We ran ωB97M-V//ωB97X-D3(BJ) on the gas-phase dissociative electron attachment e⁻ + Al(CH2Ph)Cl2 → AlCl2 + CH2Ph⁻ (remark: not checked against measurements) and found that its minimum energy thermochemically required for the reaction at 0 K is 2.23 eV.

We ran harmonic transition-state theory on optB88-vdW//rev-vdW-DF2 on the reaction HCHO* → CH2* + O* on Si-terminated TaSi2(10-12) (remark: the same calculation in rev-vdW-DF2 missed its lab check on barriers; the surface itself rearranges) and found that its log10 of the forward rate constant in s⁻¹ at 200 °C is 5.4, its log10 of the forward rate constant in s⁻¹ at 300 °C is 6.8, its log10 of the forward rate constant in s⁻¹ at 400 °C is 7.8, its common logarithm of the rate constant of the back reaction in s⁻¹ per site, at 300 °C and unit coverages is -6.1 and its log10 of the reaction probability per incident gas molecule at 300 °C is 0.0.

We ran HSE on P on N's site in h-BN (space group P63/mmc) (remark: the host's gap may be too narrow) and found that its transition level ε(+1/0) measured from the VBM is 0.49 eV, its transition level ε(+1/0) measured down from the CBM is 5.02 eV, its transition level ε(0/-1) measured from the VBM is 4.91 eV and its transition level ε(0/-1) measured down from the CBM is 0.61 eV.

We ran ωB97X-D3(BJ) on gaseous c-C3H6 (name: cyclopropane) and found that its C–H bond length is 1.083 Å and its d(C–C) is 1.502 Å.

We ran r²SCAN on the O-site N dopant in a-In<sub>2</sub>O<sub>3</sub> (Q = 0, N coordination: 3 × In at 2.14, 2.14, 2.20 Å) (remark: a learned potential made the glass) and found that its Bader charge of that N is -1.06 e.

When an interstitial H atom complexed with a La-on-Hf substitution in monoclinic hafnium oxide (space group P2<sub>1</sub>/c, monoclinic) (net magnetization 1 μB (q = -1), 0 μB (q = -2), metastable geometry for q = -1) is calculated with r²SCAN (remark: one charge is never the lowest (negative U)), the total mass-weighted distortion ΔQ (-1/-2) is 5.03 amu^½ Å and the max. atomic displacement, -1/-2 is 0.59 Å.

When Ga<sub>2</sub>LaNi (space group Cmmm, orthorhombic) (structure optimized with r2SCAN, axes chosen so that b > c > a) is calculated with HSE06 + Boltzmann transport with a constant mean free path (remark: not checked against measurements), the transverse orbital magnetoresistance Δρ/ρ at Bλ = 100 T nm (averaged over three axes) is 2.6 %, the transverse orbital magnetoresistance Δρ/ρ at Bλ = 1000 T nm (averaged over three axes) is 58 %, the longitudinal orbital MR (three-axis average, field × mean free path = 100 T nm) is 1.4 % and the longitudinal orbital MR (three-axis average, field × mean free path = 1000 T nm) is 30 %.

We ran RPBE on r2SCAN+rVV10 geometries on one Co atom on free-standing monolayer 1H-WS2 with two neighbouring S vacancies in the upper face (remark: the same calculation in r2SCAN+rVV10 missed its lab check) and found that its binding energy at the global-minimum site with respect to the free atom, positive if bound is 3.20 eV, its E<sub>TS</sub> − E<sub>free</sub> atom for penetration through the sheet is 0.20 eV, its most favourable site energy, adatom on the perfect sheet taken as zero is -1.50 eV and its energy change from an adatom on the pristine sheet to the transition state for crossing the sheet is 1.91 eV.

When the etch step (*C)3Si(OH) + H2O(g) → (*C)2Si(OH)2 + *CH (H2O breaking the Si-C back bond) on 4H-SiC(0001), with one OH on each top Si atom (0.98 nm² cell) is calculated with r2SCAN+rVV10 (remark: on the hexagonally stacked one of this polytype's two terraces; charges from the smooth valence density), the net Bader charge on the atoms originating from the gas, with the products adsorbed is -0.89 e.

We ran PBEsol ΔSCF on r2SCAN+rVV10 geometries on a surface N atom (bonded to 3 H and Al; donating 3 H bonds to N; level with the surface's top heavy atom; one of 3 alike) of AlN(0001) slab with a mixed top termination of 75% Al–NH<sub>2</sub> and 25% Al–NH<sub>3</sub> (remark: its lab check passed, but had no case like this; the slab has an unscreened polarization field) and found that its N 1s core ionization energy (vacuum-level reference, calibrated using one measured peak) is 403.27 eV.

We ran transition-state theory on rev-vdW-DF2//r2SCAN+rVV10 on the reaction BuPO3H2 → O2P(OH)Bu* + H* (by O-H scission; BuPO3H2 = butylphosphonic acid) on native oxide of Co metal (wurtzite CoO(0001) model, 5.7 bridging OH groups per nm²) (supercell area 1.40 nm², p<sub>gas</sub> = 10 Pa) (remark: this method missed its lab check on sticking probabilities; an upper limit; no saddle was found; this method nearly closes the oxide's gap) and found that its log10 of the net rate per site in s⁻¹ at 150 °C, ignoring competing reactions is 4.3, its log10 of the net rate per site in s⁻¹ at 250 °C, ignoring competing reactions is 4.3, its log10 of the net rate per site in s⁻¹ at 350 °C, ignoring competing reactions is 4.0 and its log10 of the net rate per site in s⁻¹ at 450 °C, ignoring competing reactions is 1.6.

We ran RPBE ΔSCF on r2SCAN+rVV10 geometries on an N atom (bonded to N, and to Ti of the surface) of intact adsorbed N2O on bare, unpassivated (100) TiN (coverage = 0.86/nm2) (remark: not checked against measurements; at best metastable, as a reacted form is lower) and found that its N 1s core-level shift (CLS) in binding energy from N bonded to N in the free N<sub>2</sub>O molecule, after addition of the adsorbate-free work function is -8.03 eV.

When randomly distributed substitutional P on W sites in tungsten (W) (space group Im-3m, cubic) (3.0 defects per 100 lattice sites) is calculated with GGA-PBEsol, the typical nearest-neighbor distance d(P–P) is 5.29 Å, the typical interatomic distance from phosphorus to the closest tungsten atom is 2.67 Å and the typical nearest-neighbor distance d(W–W) is 2.71 Å.

We ran RPBE on r2SCAN geometries on N on an interstitial site at the growth-type I1 stacking fault on (0001) in ruthenium (Ru) (space group P6<sub>3</sub>/mmc, hexagonal) (remark: not checked against measurements) and found that its segregation energy at the lowest-energy site in the fault (negative = bound) is -0.856 eV.

We ran r2SCAN+rVV10//rev-vdW-DF2 on the reaction CH2CHCH* + O* → CHCHCH* + OH* on Mo(110) (remark: the same calculation in rev-vdW-DF2 missed its lab check) and found that its activation energy E<sub>a</sub> (reference: reactants adsorbed separately) is 1.37 eV.

When Si DB with Si_2O backbonding near the SiO<sub>2</sub>/Si(001) interface (1.2 Å into the Si from interface 1, total charge 0, reaction: Si• + H2O → Si-OH + H) is calculated with RPBE (remark: one path at one site in one model; the released atom ends up bonded, not free; an end point may not be fully relaxed; the path dips below its start; not checked against measurements), the initial-state energy on the reaction path, measured from the bare neutral dangling bond and isolated H<sub>2</sub>O is 0.28 eV.

When an isolated slab with 6 metal-atom layers built from bulk P21/c ZrO<sub>2</sub> in the (010) orientation (1 O replaced by 2 Cl apiece on each surface per 27 Å² cell) is calculated with one-shot HSE06 on r2SCAN+rVV10 orbitals and geometries (remark: not checked against measurements; the k-mesh can miss a band edge), the mean ionization potential (IP) of the top and bottom surfaces is 8.57 eV, the mean electron affinity of the two faces is 4.03 eV and the calculated VBM–CBM gap (counting any surface states) is 4.54 eV.

When bis(cyclopentadienyl)dihydridomolybdenum adsorbed on amorphous Si<sub>3</sub>N<sub>4</sub> with 4.3×10¹⁴ cm⁻² NH<sub>2</sub> and 4.3×10¹⁴ cm⁻² NH (cell footprint 1.16 nm²) is calculated with ωB97M-V//r2SCAN+rVV10 (remark: not checked against measurements; one patch of a glass that a learned potential made; the slab has a lower form), the ΔE<sub>ads</sub> for the molecularly adsorbed state (negative = stable) is -0.96 eV.

When one NH3 molecule on free-standing graphene with a six-atom hole (one ring) whose 6 rim atoms are replaced by N is calculated with RPBE-D3(0) on r2SCAN+rVV10 geometries (remark: r2SCAN+rVV10 missed its lab check on the few such cases measured), the physisorption energy E<sub>phys</sub> (negative if exothermic) is -0.370 eV.

When the gas-phase reaction MoCl2(OH)3 → MoCl(OH)3 + Cl is calculated with ωB97M-V//PBE0-D3(BJ), the bond dissociation enthalpy at 298 K is 251.2 kJ/mol, the Δ<sub>r</sub>G (298 K, 1 bar) is 212 kJ/mol, the Δ<sub>r</sub>G (500 K, 1 bar) is 185 kJ/mol and the Δ<sub>r</sub>G (700 K, 1 bar) is 159 kJ/mol.

We ran binary-encounter-Bethe (BEB) theory on Hartree-Fock orbitals with an ωB97M-V threshold on gaseous Rh(EtCp)(CO)2 (name: dicarbonyl(ethylcyclopentadienyl)rhodium) (remark: not checked against measurements; Hartree-Fock's electronic state may differ from DFT's) and found that its σ<sub>ion</sub> (total, electron impact, 50 eV) is 23.1 Å², its σ<sub>ion</sub> (total, electron impact, 70 eV) is 25.1 Å², its σ<sub>ion</sub> (total, electron impact, 100 eV) is 25.0 Å², its σ<sub>ion</sub> (total, electron impact, 200 eV) is 20.5 Å², its σ<sub>ion</sub> (total, electron impact, 500 eV) is 12.4 Å² and its σ<sub>ion</sub> (total, electron impact, 1000 eV) is 7.61 Å².

When wurtzite AlN with B on 4.17% of the cation sites ((0001) film at +3% biaxial strain, one quasi-random Al46B2N48 cell) is calculated with LDA (remark: the same calculation in r2SCAN+rVV10 missed its lab check), the high-frequency relative permittivity ε<sub>∞</sub> perpendicular to c is 4.59 and the out-of-plane optical dielectric constant (parallel to c) is 4.75.

When randomly distributed substitutional Cl on N sites in tantalum nitride (TaN) (space group P-6m2, hexagonal) (6% of N sites, equivalent to 2.9 per 100 total lattice sites) is calculated with GGA-PBEsol, the electronic density of states at the Fermi energy, N(E<sub>F</sub>) is 0.14 states/(eV atom).

We ran r2SCAN-D4/SMD//B3LYP-D4 on H<sub>3</sub>O⁺-assisted Si–O bond cleavage by H<sub>3</sub>PO<sub>4</sub> in the low-k organosilicate cluster model Si(CH<sub>3</sub>)(OH)<sub>2</sub>-OSiH<sub>3</sub> in aqueous solution (microsolvated by 3 additional H2O, c(preassociated etchant) = 1 mol/L, associative path) (remark: this method missed its lab check) and found that its largest free energy barrier at 25 °C measured from the reactants or any preceding minimum is 66.7 kJ/mol and its log10 of the reaction rate per bond in 1/s from the Eyring equation at 25 °C with the preassociated etchant complex at 1 M is 1.1.

We ran ωB97X-D3(BJ) on gaseous WF5⁺ (singlet, cation of: tungsten pentafluoride) and found that its shortest central atom–ligand distance d(W–F) is 1.779 Å, its center-to-ligand d<sub>max</sub>(W–F) is 1.805 Å, its smallest F–W–F bond angle is 90 ° and its max. bond angle F-W-F is 180 °.

We ran HSE06 ΔSCF on r2SCAN geometries on an In atom (neighbours O at 2.12, 2.13, 2.18, 2.22 and 2.28 Å; H at 1.95 Å; nearest metal Ga at 2.95 Å; 1.95 Å from the defect) at an O vacancy holding two H (charge 0; as two H on metals; the missing O was bonded to 4 In; nearest metals In at 2.1 Å, In at 2.2 Å, In at 2.6 Å, In at 2.6 Å and In at 3.5 Å) in amorphous In-Ga-O with In:Ga = 2:1 (remark: not checked against measurements; a learned potential made the glass) and found that its In 3d core-level binding energy shift relative to the In average in the defect-free film is 0.18 eV.

We ran r2SCAN-D4/SMD//B3LYP-D4 on the formation of NH<sub>3</sub> and Si(NH<sub>2</sub>)<sub>3</sub>(OOH) from Si(NH<sub>2</sub>)<sub>4</sub> and H<sub>2</sub>O<sub>2</sub> in aqueous solution (1 mol dm⁻³ in pure water, undissociated forms, no explicit solvent) (remark: checked against only a few measurements) and found that its Δ<sub>r</sub>G(25 °C) is -42.7 kJ/mol.

We ran r2SCAN on HSE06 geometries on an interstitial H atom complexed with an interstitial Fe atom in silicon (Si) (charge +2, spin 3/2, about Cs symmetry, nucleus: Si with 4 Si at 2.35 to 2.41 Å and 1 Fe at 2.77 Å, 2.77 Å from the atom with the most spin, mean of 2 alike) and found that its site spin magnetisation (Voronoi-cell integration) is -0.009 electrons.

We ran r2SCAN with semicore states on a Ga atom (bonded to 4 O at 1.83 to 1.93 Å) in amorphous form of InGaZnO<sub>4</sub> (quenched structure 6, no defects) (remark: such values missed their lab check; a learned potential made the glass) and found that its gallium-71 quadrupolar coupling C_Q is 19.0 MHz.

We ran r²SCAN on slip by 1/3[-12-10] on the (10-10) plane in hafnium (Hf) (space group P6<sub>3</sub>/mmc, hexagonal) (ε<sub>∥</sub> = +2% (biaxial, in-plane, tension positive)) (remark: not checked against measurements) and found that its unstable SFE with out-of-plane relaxation only is 496 mJ/m², its fractional slip displacement at the energy maximum, relaxed only along the plane normal is 0.42 and its ideal shear strength (atoms relaxed only normal to the slip plane) is 5.99 GPa.

When interstitial F in a TiN(001)/m-HfO<sub>2</sub>(010)/TiN(001) stack with an excess of 3.7 O per nm² (in monoclinic HfO<sub>2</sub>, 10.7 Å from the outermost electrode plane at interface 1, 9.4×10¹³ cm⁻²) is calculated with HSE (remark: one site in one model), the formal charge state of the defect at the electrode's E<sub>F</sub> is -1 e, the defect-to-electrode electron transfer (Bader charge analysis) is -0.44, the length of the shortest bond formed by the F atom, with Hf is 2.16 Å and the Q<sub>Bader</sub>(F) is -0.82 e.

When GaN(0001), with H on three in four of the top Ga atoms is calculated with PBEsol ΔSCF on r2SCAN+rVV10 geometries (remark: its lab check passed, but had no case like this; the slab has an unscreened polarization field), the nitrogen 1s ionisation energy (interior line, approx. 4 Å below the surface, relative to vacuum, calibrated against a single measured line) is 402.99 eV.